revPBE run on ScNaRbCsF6 in F-43m finished: energy of mixing from Rb2NaScF6 and Cs2NaScF6 in the Fm-3m structure = 2.611 meV/atom